{"formula": "Th₄NiBC₂", "sg": "Amm2", "xc": "r²SCAN", "volume [Å³ per atom]": 19.7}
{"formula": "MnRu₃", "sg": "Pm-3m", "case": "j: 0.58, double counting: fixed, bands: pbesol, kelvin: 600", "xc": "PBEsol+DMFT at 600 K with J = 0.58 eV and a fixed double counting", "magnetic ions' share of the states at the poorer edge of the gap by DMFT, taken as 0 if there is no gap or a wide band sets it [%]": 0.00}
{"formula": "LaMgNiN₃", "sg": "P4/nmm", "xc": "r²SCAN", "energy of formation [eV per atom]": -0.51}
{"formula": "MnVO4", "sg": "Imma", "xc": "a test of r²SCAN+U's magnetic order (no splitting calculated)", "mean altermagnetic splitting in HSE06 [eV]": 0.000}
{"formula": "Cu₄AuPO₄", "sg": "P-1", "xc": "r²SCAN+rVV10", "remark": "the magnetic order is undecided", "net moment [μB per atom]": 0.09}
{"formula": "Al3NTe3", "sg": "P1", "xc": "r²SCAN+rVV10", "energy of formation [eV per atom]": -0.76}
{"formula": "CdGeN₂", "sg": "Pna2₁", "xc": "r²SCAN", "energy of formation [eV per atom]": -0.11}
{"formula": "TaReB", "sg": "Ima2", "xc": "r²SCAN", "density [g/cm³]": 16.77, "energy above competing phases [meV/atom]": 154, "cohesive energy [eV/atom]": 7.72, "states at Fermi level [per eV per atom]": 0.54}